DFT results

Within HSE06, monoclinic (P21/c) Hf0.5Zr0.5O2 with La on 12.5% of the cation sites and Mo on 6.25% of the cation sites (stress-free, one quasi-random Hf13Zr13La4Mo2O64 cell) (remark: the monoclinic phase is strongly distorted) is found to have a mean strain-clamped static permittivity, electronic plus ionic of 27.3, a smallest principal static relative permittivity, strain-clamped of 18.8, an intermediate principal value of the clamped static dielectric tensor of 30.4 and a highest principal static k value at fixed strain of 32.6.
Within PBEsol, a perovskite-type SrTiO3/SrSnO3 superlattice with (110) interfaces ((1/1) cation-plane superlattice, fully relaxed to zero stress, SG P21, pseudocubic setting a ≤ b, single-domain, 0 K, constant strain) (remark: the same calculation in r2SCAN+rVV10 missed its lab check; omits the quantum motion that keeps real SrTiO3 non-polar) is found to have a mean static dielectric constant ε0 of 28.3, an out-of-plane static dielectric constant of 33.8, a static κ along the a axis of 31.3, a static dielectric constant along b of 29.9 and a static εr along c of 23.8.
tetragonal (P42/nmc) HfO2 co-doped with Al on 6.25% and Gd on 6.25% of the cation sites, with compensating vacancies on 3.12% of the O sites (stress-free, Hf28Al2Gd2O62 SQS supercell, one configuration) was studied in LDA (remark: the same calculation in r2SCAN+rVV10 missed its lab check; the tetragonal cell is distorted, and is tetragonal only on average), where its mean strain-clamped static permittivity, electronic plus ionic equals 27.2, its smallest principal static relative permittivity, strain-clamped equals 23.3, its intermediate principal value of the clamped static dielectric tensor equals 25.0 and its highest principal static k value at fixed strain equals 33.3.
Within r2SCAN, the polar Pca2₁ phase of ZrO2 with 12.5 cat.% Y and compensating vacancies on 3.12% of O sites ((001) film, equibiaxial strain -2%, one SQS realization, cell contents Zr28Y4O62) (remark: not checked against measurements; a more distorted form of the stress-free polar phase is lower; linear only in small fields) is found to have a mean strain-clamped static permittivity, electronic plus ionic of 27.3, an out-of-plane static dielectric constant at fixed strain of 37.7, a static dielectric constant for E ∥ a (long axis), clamped cell of 19.8, a static relative permittivity εr along the b axis at constant strain of 24.4 and a static dielectric constant along the polar c axis at fixed strain of 37.7.
tetragonal (P42/nmc) ZrO2 with Sc on 12.5% of the cation sites and compensating vacancies on 3.12% of the O sites (clamped to the polar phase's (001) plane at 0% biaxial strain, in its own lowest orientation, one quasi-random Zr28Sc4O62 cell) was studied in r2SCAN (remark: the same calculation in r2SCAN+rVV10 missed its lab check), where its mean strain-clamped static permittivity, electronic plus ionic equals 39.3, its ε⊥ at constant strain (4-fold axis in-plane) equals 47.8, its smallest principal static relative permittivity, strain-clamped equals 20.3, its intermediate principal value of the clamped static dielectric tensor equals 43.7 and its highest principal static k value at fixed strain equals 53.9.
Within PBEsol, anatase TiO2:Bi,Ta (1 Bi and 1 Ta at Ti sites, 16-formula-unit cell) (lowest-energy arrangement identified, zero stress, space group P1, ideal anatase setting with a ≤ b, monodomain, clamped (constant-strain) response at 0 K) (remark: the same calculation in r2SCAN+rVV10 missed its lab check; the cell is polar, so this may be a frozen ferroelectric's response) is found to have a mean static dielectric constant ε0 of 45.3, a static κ along the a axis of 47.5, a static dielectric constant along b of 60.9 and a static εr along c of 27.5.
barium-doped tetragonal Hf0.5Zr0.5O2 (space group P42/nmc) with Ba on 6.25% of its cation sites and compensating vacancies on 3.12% of its O sites (in-plane lattice fixed to the polar phase's (001) plane at 0% biaxial strain, most stable orientation of this phase, one Hf15Zr15Ba2O62 special quasirandom structure) was studied in r2SCAN (remark: the same calculation in r2SCAN+rVV10 missed its lab check; the tetragonal cell is distorted, and is tetragonal only on average), where its mean strain-clamped static permittivity, electronic plus ionic equals 28.2, its ε⊥ at constant strain (4-fold axis in-plane) equals 32.3, its smallest principal static relative permittivity, strain-clamped equals 23.1, its intermediate principal value of the clamped static dielectric tensor equals 29.1 and its highest principal static k value at fixed strain equals 32.3.
NaCl-type CaO with 2 Ba substituted for Ca per 16 formula units (one quasi-random cell, stress-free, space group Fmmm, pseudocubic axes a ≤ b ≤ c, single domain at 0 K and fixed strain) was studied in PBEsol (remark: the same calculation in r2SCAN+rVV10 missed its lab check), where its mean static dielectric constant ε0 equals 25.6, its static κ along the a axis equals 24.2, its static dielectric constant along b equals 24.2 and its static εr along c equals 28.5.
Ba-substituted perovskite SrTiO3 (4 Ba on Sr sites per 8 formula units) (one quasi-random cell, (110) film at 0% biaxial strain, space group Cc, pseudocubic axes a ≤ b, single domain at 0 K and fixed strain) was studied in LDA (remark: the same calculation in r2SCAN+rVV10 missed its lab check; functionals disagree over twofold along one direction; for one orientation of the dopants; the cell is polar, so this may be a frozen ferroelectric's response; omits the quantum motion that keeps real SrTiO3 non-polar), where its mean static dielectric constant ε0 equals 228, its static k value in the film thickness direction equals 184, its static κ along the a axis equals 232, its static dielectric constant along b equals 232 and its static εr along c equals 222.
Hf0.5Zr0.5O2 (polar orthorhombic, No. 29) doped with Ba and Ta on 3.12% and 6.25% of the cation sites respectively (stress-free, Zr15Hf14Ta2BaO64 SQS supercell, one configuration) was studied in HSE06, where its mean strain-clamped static permittivity, electronic plus ionic equals 24.6, its static dielectric constant for E ∥ a (long axis), clamped cell equals 21.1, its static relative permittivity εr along the b axis at constant strain equals 27.3 and its static dielectric constant along the polar c axis at fixed strain equals 25.3.
Hf0.5Zr0.5O2 (polar orthorhombic, No. 29) doped with La and P on 3.12% and 3.12% of the cation sites respectively (stress-free, Hf15Zr15LaPO64 SQS supercell, one configuration) was studied in HSE06, where its mean strain-clamped static permittivity, electronic plus ionic equals 24.0, its static dielectric constant for E ∥ a (long axis), clamped cell equals 20.2, its static relative permittivity εr along the b axis at constant strain equals 25.6 and its static dielectric constant along the polar c axis at fixed strain equals 26.3.
Within PBEsol, Ba-substituted perovskite SrTiO3 (4 Ba on Sr sites per 8 formula units) (one quasi-random cell, (111) film clamped to the lattice of SrRuO3, space group Cc, pseudocubic axes a ≤ b ≤ c, single domain at 0 K and fixed strain) (remark: the same calculation in r2SCAN+rVV10 missed its lab check; functionals disagree over twofold along one direction; for one orientation of the dopants; the cell is polar, so this may be a frozen ferroelectric's response; omits the quantum motion that keeps real SrTiO3 non-polar) is found to have a mean static dielectric constant ε0 of 129, a static k value in the film thickness direction of 89.9, a static κ along the a axis of 130, a static dielectric constant along b of 130 and a static εr along c of 127.